Within r2SCAN meta-GGA, Zn7Mo15TcO52(PO4) (P1, #1) (remark: the magnetic order is undecided) is found to have a highest magnetic moment on any atom of 2.10 μ_B, a μ_0M_s of 0.03 T and a min(E_non-FM) − EFM of 0.0 meV per magnetic atom.
Lu2TiO5 (Cmcm, #63) was studied in HSE06 hybrid DFT, where its theoretical smallest direct gap equals 4.95 eV, its theoretical density equals 7.14 g/cm3 and its energy relative to competing phases equals 61 meV atom⁻¹.